Simulation summary

Within r2SCAN, Ga3YN4 (space group Pm-3m) (lattice fixed to that of YSc3N4) is found to have a G_H of 81.27 GPa, a Young's modulus E in the Hill approximation of 197.8 GPa, a stiffness matrix element C11 of 165.8 GPa, a stiffness matrix element C12 of 91.78 GPa and a stiffness matrix element C44 of 136.5 GPa.